{"formula": "hexagonal Ag₃Br₂I", "sg": "P-6m2", "xc": "PBEsol", "lowest optical phonon at the zone centre (negative if imaginary) [cm⁻¹]": -26.39}
{"formula": "trigonal ZnMgO₂", "sg": "P3m1", "case": "uniaxial [11-20] strain of -3%", "xc": "PBEsol", "lowest optical phonon at the zone centre (negative if imaginary) [cm⁻¹]": 122.3, "mean electronic relative permittivity": 3.793, "long-wavelength refractive index (mean over directions)": 1.948}
{"formula": "orthorhombic BTO", "sg": "Amm2", "xc": "PET-OMat-S (machine-learned potential)", "lowest optical phonon at the zone centre (negative if imaginary) [cm⁻¹]": 39.96}
{"formula": "wurtzite silicon carbide", "case": "-1.5% [0001] uniaxial strain, lateral dimensions fixed", "xc": "r²SCAN", "lowest optical phonon at the zone centre (negative if imaginary) [cm⁻¹]": 271.0}
{"formula": "In2PSb", "sg": "P4/mmm", "xc": "SevenNet-0 (machine-learned potential)", "lowest optical phonon at the zone centre (negative if imaginary) [cm⁻¹]": -88.04}
{"formula": "orthorhombic InCuF₄", "sg": "Cmmm", "xc": "SevenNet-0 (machine-learned potential)", "lowest optical phonon at the zone centre (negative if imaginary) [cm⁻¹]": -67.81}
{"formula": "rhombohedral Sn₃Ru₄Si", "sg": "R3", "xc": "PET-OMat-S (machine-learned potential)", "lowest optical phonon at the zone centre (negative if imaginary) [cm⁻¹]": 92.00}
{"formula": "CO2", "sg": "C2221", "xc": "PBE", "lowest optical phonon at the zone centre (negative if imaginary) [cm⁻¹]": -119.7}
{"formula": "tetragonal vanadium dioxide", "sg": "I4₁/amd", "xc": "MACE-MPA-0 (machine-learned potential)", "lowest optical phonon at the zone centre (negative if imaginary) [cm⁻¹]": 88.30}
{"formula": "gallium triiodide", "case": "sheet, keeping the InI₃ lattice", "xc": "PBEsol", "lowest optical phonon at the zone centre (negative if imaginary) [cm⁻¹]": 40.12}
{"formula": "LaFe5", "sg": "P6/mmm", "xc": "PBEsol", "lowest optical phonon at the zone centre (negative if imaginary) [cm⁻¹]": 90.43}
{"formula": "Mn2NiAuBi2", "sg": "R3m", "xc": "PET-OMat-S (machine-learned potential)", "lowest optical phonon at the zone centre (negative if imaginary) [cm⁻¹]": 46.24}
{"formula": "cuprite copper(I) oxide", "xc": "PBE", "lowest optical phonon at the zone centre (negative if imaginary) [cm⁻¹]": 68.83}
{"formula": "Ti4SSe7", "sg": "P3m1", "xc": "GFN1-xTB (tight binding)", "remark": "doubtful: it relaxed to a cell whose proportions differ from the given one's by over 8%", "lowest optical phonon at the zone centre (negative if imaginary) [cm⁻¹]": -45.64}
{"formula": "cubic GaNiAuCu", "sg": "F-43m", "xc": "SevenNet-l3i5 (machine-learned potential)", "lowest optical phonon at the zone centre (negative if imaginary) [cm⁻¹]": 113.0}
{"formula": "monoclinic GeSiN₂O", "sg": "Cc", "xc": "PBEsol", "lowest optical phonon at the zone centre (negative if imaginary) [cm⁻¹]": 164.2, "mean electronic relative permittivity": 3.712, "long-wavelength refractive index (mean over directions)": 1.927}
{"formula": "trigonal ZnCdTe₂", "sg": "P3m1", "case": "uniaxial [11-20] strain of -1.5%", "xc": "bond-order (force field)", "lowest optical phonon at the zone centre (negative if imaginary) [cm⁻¹]": 61.46}
{"formula": "β-nickel monoaluminide", "case": "uniaxial [111] strain of -2%", "xc": "PBE", "lowest optical phonon at the zone centre (negative if imaginary) [cm⁻¹]": 285.8}
{"formula": "AgNbP2", "sg": "R-3m", "xc": "PET-OMat-S (machine-learned potential)", "lowest optical phonon at the zone centre (negative if imaginary) [cm⁻¹]": -45.86}
{"formula": "willemite-II silicon nitride", "sg": "I-43d", "case": "under 20 GPa", "xc": "PBE", "lowest optical phonon at the zone centre (negative if imaginary) [cm⁻¹]": 270.9, "mean electronic relative permittivity": 4.581, "experiment": "Si3N4 (amorphous) at ambient pressure: electronic permittivity = 3.8"}
{"formula": "tetragonal In₂PAs", "sg": "P-4m2", "case": "(110) plane strained biaxially by +1.6%, remaining dimensions unchanged", "xc": "GFN1-xTB (tight binding)", "lowest optical phonon at the zone centre (negative if imaginary) [cm⁻¹]": 43.62}
{"formula": "rhombohedral MoWHfC₂", "sg": "R3m", "xc": "PET-OMat-S (machine-learned potential)", "lowest optical phonon at the zone centre (negative if imaginary) [cm⁻¹]": 93.23}
{"formula": "tetragonal TiZrHf₂O₈", "sg": "P-4m2", "xc": "LDA", "lowest optical phonon at the zone centre (negative if imaginary) [cm⁻¹]": -124.4, "mean electronic relative permittivity": 4.855}
{"formula": "monoclinic SnSiO₄", "sg": "C2", "xc": "SevenNet-0 (machine-learned potential)", "lowest optical phonon at the zone centre (negative if imaginary) [cm⁻¹]": -26.07}